{"compound": "BiRb2Te2", "space_group": "Cmc2_1", "method": "r²SCAN+rVV10", "Rb 4p PDOS per atom integrated over occupied states": 6.0, "barycentre of the filled part of the Rb 4p band referenced to the valence band edge E_v [eV]": -11.35, "Bi 6s PDOS per atom integrated over occupied states": 1.9, "barycentre of the filled part of the Bi 6s band referenced to the valence band edge E_v [eV]": -10.34, "Bi 6p PDOS per atom integrated over occupied states": 2.9, "Te 5s PDOS per atom integrated over occupied states": 1.8}
{"compound": "C4H8AgN3S", "space_group": "P2_1/m", "method": "r²SCAN+rVV10", "H 1s PDOS per atom integrated over occupied states": 0.6, "barycentre of the filled part of the H 1s band referenced to the valence band edge E_v [eV]": -5.74, "S 3p PDOS per atom integrated over occupied states": 4.4, "barycentre of the filled part of the S 3p band referenced to the valence band edge E_v [eV]": -1.83}
{"compound": "SnBa2N2", "space_group": "Cmce", "method": "r²SCAN", "Ba 5p PDOS per atom integrated over occupied states": 5.9, "centroid of the occupied Ba 5p PDOS (E_F = 0) [eV]": -12.90, "Sn 5s PDOS per atom integrated over occupied states": 1.4, "centroid of the occupied Sn 5s PDOS (E_F = 0) [eV]": -7.24, "Sn 5p PDOS per atom integrated over occupied states": 2.0, "centroid of the occupied Sn 5p PDOS (E_F = 0) [eV]": -2.77}
{"compound": "RhSc3", "space_group": "Immm", "method": "r²SCAN", "Sc 3d PDOS per atom integrated over occupied states": 1.9, "centroid of the occupied Sc 3d PDOS (E_F = 0) [eV]": -1.43, "Rh 4d PDOS per atom integrated over occupied states": 8.4, "centroid of the occupied Rh 4d PDOS (E_F = 0) [eV]": -2.86}
{"compound": "CeCsS2Cl", "space_group": "P2_1/m", "method": "r²SCAN+rVV10", "Cs 5p PDOS per atom integrated over occupied states": 6.0, "barycentre of the filled part of the Cs 5p band referenced to the valence band edge E_v [eV]": -6.99, "Ce 5d PDOS per atom integrated over occupied states": 2.1, "Ce 4f PDOS per atom integrated over occupied states": 1.0, "barycentre of the filled part of the Ce 4f band referenced to the valence band edge E_v [eV]": -0.54, "S 3p PDOS per atom integrated over occupied states": 4.6}
{"compound": "MoAg3O3F3", "space_group": "R3", "method": "r²SCAN", "Ag 4d PDOS per atom integrated over occupied states": 9.9, "barycentre of the filled part of the Ag 4d band referenced to the valence band edge E_v [eV]": -1.32, "Mo 4d PDOS per atom integrated over occupied states": 3.4, "barycentre of the filled part of the Mo 4d band referenced to the valence band edge E_v [eV]": -5.06, "O 2p PDOS per atom integrated over occupied states": 4.8, "barycentre of the filled part of the O 2p band referenced to the valence band edge E_v [eV]": -3.49}
{"compound": "Pd3Eu", "space_group": "Pm-3m", "method": "r²SCAN", "Eu 5d PDOS per atom integrated over occupied states": 1.9, "centroid of the occupied Eu 5d PDOS (E_F = 0) [eV]": -2.67, "Eu 4f PDOS per atom integrated over occupied states": 6.6, "centroid of the occupied Eu 4f PDOS (E_F = 0) [eV]": -0.60, "Pd 4d PDOS per atom integrated over occupied states": 9.4, "centroid of the occupied Pd 4d PDOS (E_F = 0) [eV]": -2.28}
{"compound": "Pd5Mn2Si", "space_group": "Pbam", "method": "r²SCAN", "Mn 3d PDOS per atom integrated over occupied states": 5.4, "centroid of the occupied Mn 3d PDOS (E_F = 0) [eV]": -3.35, "Pd 4d PDOS per atom integrated over occupied states": 9.4, "centroid of the occupied Pd 4d PDOS (E_F = 0) [eV]": -3.55, "Si 3p PDOS per atom integrated over occupied states": 2.9, "centroid of the occupied Si 3p PDOS (E_F = 0) [eV]": -4.54}
{"compound": "WTaK2O6", "space_group": "Fm-3m", "method": "r²SCAN+U", "K 3p PDOS per atom integrated over occupied states": 5.9, "centroid of the occupied K 3p PDOS (E_F = 0) [eV]": -13.89, "Ta 5d PDOS per atom integrated over occupied states": 2.5, "centroid of the occupied Ta 5d PDOS (E_F = 0) [eV]": -6.05, "W 5d PDOS per atom integrated over occupied states": 3.2, "centroid of the occupied W 5d PDOS (E_F = 0) [eV]": -6.06}
{"compound": "Cr8WTa3", "space_group": "P3m1", "method": "r²SCAN", "Ta 5d PDOS per atom integrated over occupied states": 3.9, "centroid of the occupied Ta 5d PDOS (E_F = 0) [eV]": -2.55, "W 5d PDOS per atom integrated over occupied states": 4.9, "centroid of the occupied W 5d PDOS (E_F = 0) [eV]": -2.73, "Cr 3d PDOS per atom integrated over occupied states": 5.2, "centroid of the occupied Cr 3d PDOS (E_F = 0) [eV]": -2.20}
{"compound": "Ga3FeCa4O10", "space_group": "P2_1/c", "method": "r²SCAN+U", "O 2p PDOS per atom integrated over occupied states": 5.2, "barycentre of the filled part of the O 2p band referenced to the valence band edge E_v [eV]": -2.49}
{"compound": "Hg2LiK3F9", "space_group": "P-3m1", "method": "r²SCAN", "K 3p PDOS per atom integrated over occupied states": 6.0, "centroid of the occupied K 3p PDOS (E_F = 0) [eV]": -11.40, "Hg 5d PDOS per atom integrated over occupied states": 9.7, "centroid of the occupied Hg 5d PDOS (E_F = 0) [eV]": -4.87, "F 2p PDOS per atom integrated over occupied states": 5.7, "centroid of the occupied F 2p PDOS (E_F = 0) [eV]": -2.62}
{"compound": "RuCo6Mn5", "space_group": "Cmmm", "method": "r²SCAN", "Mn 3d PDOS per atom integrated over occupied states": 5.7, "centroid of the occupied Mn 3d PDOS (E_F = 0) [eV]": -2.05, "Co 3d PDOS per atom integrated over occupied states": 7.8, "centroid of the occupied Co 3d PDOS (E_F = 0) [eV]": -1.95, "Ru 4d PDOS per atom integrated over occupied states": 7.4, "centroid of the occupied Ru 4d PDOS (E_F = 0) [eV]": -3.16}
{"compound": "GaCo5Sc5", "space_group": "Cmcm", "method": "r²SCAN", "Sc 3d PDOS per atom integrated over occupied states": 1.8, "centroid of the occupied Sc 3d PDOS (E_F = 0) [eV]": -1.88, "Co 3d PDOS per atom integrated over occupied states": 7.9, "centroid of the occupied Co 3d PDOS (E_F = 0) [eV]": -2.11, "Ga 4s PDOS per atom integrated over occupied states": 1.3, "centroid of the occupied Ga 4s PDOS (E_F = 0) [eV]": -7.11}
{"compound": "TlFeC3O4N", "space_group": "P213", "method": "r²SCAN", "Tl 6s PDOS per atom integrated over occupied states": 2.0, "barycentre of the filled part of the Tl 6s band referenced to the valence band edge E_v [eV]": -4.12, "Tl 6p PDOS per atom integrated over occupied states": 0.6, "barycentre of the filled part of the Tl 6p band referenced to the valence band edge E_v [eV]": -3.29, "Fe 3d PDOS per atom integrated over occupied states": 6.7, "barycentre of the filled part of the Fe 3d band referenced to the valence band edge E_v [eV]": -1.99}
{"compound": "WIn2NaF8", "space_group": "C2/m", "method": "r²SCAN+U", "In 5s PDOS per atom integrated over occupied states": 1.2, "barycentre of the filled part of the In 5s band referenced to the valence band edge E_v [eV]": -3.54, "In 5p PDOS per atom integrated over occupied states": 0.7, "barycentre of the filled part of the In 5p band referenced to the valence band edge E_v [eV]": -4.75, "W 5d PDOS per atom integrated over occupied states": 3.3, "barycentre of the filled part of the W 5d band referenced to the valence band edge E_v [eV]": -5.38}
{"compound": "InLaNa2I6", "space_group": "R3", "method": "r²SCAN+rVV10", "I 5p PDOS per atom integrated over occupied states": 5.4, "barycentre of the filled part of the I 5p band referenced to the valence band edge E_v [eV]": -1.92}
{"compound": "PaCsB2O6", "space_group": "Pmn2_1", "method": "r²SCAN", "Cs 5p PDOS per atom integrated over occupied states": 6.0, "barycentre of the filled part of the Cs 5p band referenced to the valence band edge E_v [eV]": -6.52, "Pa 6d PDOS per atom integrated over occupied states": 1.6, "barycentre of the filled part of the Pa 6d band referenced to the valence band edge E_v [eV]": -3.14, "Pa 5f PDOS per atom integrated over occupied states": 1.5, "barycentre of the filled part of the Pa 5f band referenced to the valence band edge E_v [eV]": -1.82}
{"compound": "Cs3SbS4·H2O", "space_group": "P2_1/c", "method": "r²SCAN+rVV10", "Cs 5p PDOS per atom integrated over occupied states": 6.0, "barycentre of the filled part of the Cs 5p band referenced to the valence band edge E_v [eV]": -7.21, "Sb 5s PDOS per atom integrated over occupied states": 1.3, "barycentre of the filled part of the Sb 5s band referenced to the valence band edge E_v [eV]": -10.09, "Sb 5p PDOS per atom integrated over occupied states": 2.5, "barycentre of the filled part of the Sb 5p band referenced to the valence band edge E_v [eV]": -5.32}
{"compound": "TlRbGeOSeS", "space_group": "C2/m", "method": "r²SCAN+rVV10", "Rb 4p PDOS per atom integrated over occupied states": 6.0, "barycentre of the filled part of the Rb 4p band referenced to the valence band edge E_v [eV]": -10.62, "Tl 6s PDOS per atom integrated over occupied states": 1.9, "barycentre of the filled part of the Tl 6s band referenced to the valence band edge E_v [eV]": -4.25, "Tl 6p PDOS per atom integrated over occupied states": 0.8, "barycentre of the filled part of the Tl 6p band referenced to the valence band edge E_v [eV]": -2.08}
{"compound": "Hg2CdO6S", "space_group": "P-1", "method": "r²SCAN", "O 2p PDOS per atom integrated over occupied states": 5.0, "barycentre of the filled part of the O 2p band referenced to the valence band edge E_v [eV]": -3.03}
{"compound": "La3YAu2", "space_group": "Pmc21", "method": "r²SCAN", "La 5d PDOS per atom integrated over occupied states": 2.4, "centroid of the occupied La 5d PDOS (E_F = 0) [eV]": -1.59, "La 4f PDOS per atom integrated over occupied states": 0.1, "centroid of the occupied La 4f PDOS (E_F = 0) [eV]": -1.57, "Y 4d PDOS per atom integrated over occupied states": 1.9, "centroid of the occupied Y 4d PDOS (E_F = 0) [eV]": -1.42}
{"compound": "Tb3CuSnSe7", "space_group": "P63", "method": "r²SCAN", "Tb 5d PDOS per atom integrated over occupied states": 1.8, "Cu 3d PDOS per atom integrated over occupied states": 9.7, "barycentre of the filled part of the Cu 3d band referenced to the valence band edge E_v [eV]": -1.71, "Sn 5s PDOS per atom integrated over occupied states": 1.3, "barycentre of the filled part of the Sn 5s band referenced to the valence band edge E_v [eV]": -8.24, "Sn 5p PDOS per atom integrated over occupied states": 2.0}
{"compound": "Ba4TeSeI2", "space_group": "P2/m", "method": "r²SCAN+rVV10", "Ba 5p PDOS per atom integrated over occupied states": 6.0, "centroid of the occupied Ba 5p PDOS (E_F = 0) [eV]": -15.02, "Te 5s PDOS per atom integrated over occupied states": 1.8, "centroid of the occupied Te 5s PDOS (E_F = 0) [eV]": -11.83, "Te 5p PDOS per atom integrated over occupied states": 5.4, "centroid of the occupied Te 5p PDOS (E_F = 0) [eV]": -3.61}
{"compound": "Ac2SeS2", "space_group": "P-3m1", "method": "r²SCAN+rVV10", "Ac 6d PDOS per atom integrated over occupied states": 1.7, "Ac 5f PDOS per atom integrated over occupied states": 0.5, "barycentre of the filled part of the Ac 5f band referenced to the valence band edge E_v [eV]": -2.22, "Se 4p PDOS per atom integrated over occupied states": 4.7, "barycentre of the filled part of the Se 4p band referenced to the valence band edge E_v [eV]": -1.32, "S 3p PDOS per atom integrated over occupied states": 4.6}
{"compound": "Au2HfAl", "space_group": "P63/mmc", "method": "r²SCAN", "Au 5d PDOS per atom integrated over occupied states": 9.5, "centroid of the occupied Au 5d PDOS (E_F = 0) [eV]": -5.94, "Hf 5d PDOS per atom integrated over occupied states": 3.1, "centroid of the occupied Hf 5d PDOS (E_F = 0) [eV]": -3.00, "Al 3p PDOS per atom integrated over occupied states": 2.7, "centroid of the occupied Al 3p PDOS (E_F = 0) [eV]": -3.79}
{"compound": "SnGaZr6", "space_group": "Pm-3", "method": "r²SCAN", "Sn 5s PDOS per atom integrated over occupied states": 1.3, "centroid of the occupied Sn 5s PDOS (E_F = 0) [eV]": -8.22, "Sn 5p PDOS per atom integrated over occupied states": 3.0, "centroid of the occupied Sn 5p PDOS (E_F = 0) [eV]": -3.00}
{"compound": "C24H24MnN6O10", "space_group": "P-1", "method": "r²SCAN+rVV10", "C 2p PDOS per atom integrated over occupied states": 2.6, "barycentre of the filled part of the C 2p band referenced to the valence band edge E_v [eV]": -5.93, "O 2p PDOS per atom integrated over occupied states": 4.6, "barycentre of the filled part of the O 2p band referenced to the valence band edge E_v [eV]": -5.02}
{"compound": "Au2PtHf", "space_group": "Pmmn", "method": "r²SCAN", "Hf 5d PDOS per atom integrated over occupied states": 3.0, "centroid of the occupied Hf 5d PDOS (E_F = 0) [eV]": -3.47, "Pt 5d PDOS per atom integrated over occupied states": 9.0, "centroid of the occupied Pt 5d PDOS (E_F = 0) [eV]": -3.52, "Au 5d PDOS per atom integrated over occupied states": 9.6, "centroid of the occupied Au 5d PDOS (E_F = 0) [eV]": -5.10}
{"compound": "Sr2PtZn4Ga3", "space_group": "P-4m2", "method": "r²SCAN", "Pt 5d PDOS per atom integrated over occupied states": 9.3, "centroid of the occupied Pt 5d PDOS (E_F = 0) [eV]": -3.04, "Zn 3d PDOS per atom integrated over occupied states": 10, "centroid of the occupied Zn 3d PDOS (E_F = 0) [eV]": -7.43, "Ga 4s PDOS per atom integrated over occupied states": 1.6, "centroid of the occupied Ga 4s PDOS (E_F = 0) [eV]": -6.33}
{"compound": "NiZrAs", "space_group": "Pnma", "method": "r²SCAN", "Zr 4d PDOS per atom integrated over occupied states": 3.3, "centroid of the occupied Zr 4d PDOS (E_F = 0) [eV]": -2.80, "Ni 3d PDOS per atom integrated over occupied states": 8.9, "centroid of the occupied Ni 3d PDOS (E_F = 0) [eV]": -2.30, "As 4s PDOS per atom integrated over occupied states": 1.5, "centroid of the occupied As 4s PDOS (E_F = 0) [eV]": -12.59}
{"compound": "Am2MnCuO6", "space_group": "P2_1/c", "method": "r²SCAN+U", "Cu 3d PDOS per atom integrated over occupied states": 9.3, "centroid of the occupied Cu 3d PDOS (E_F = 0) [eV]": -4.09, "Mn 3d PDOS per atom integrated over occupied states": 4.8, "centroid of the occupied Mn 3d PDOS (E_F = 0) [eV]": -5.05, "Am 6d PDOS per atom integrated over occupied states": 1.2, "centroid of the occupied Am 6d PDOS (E_F = 0) [eV]": -4.69}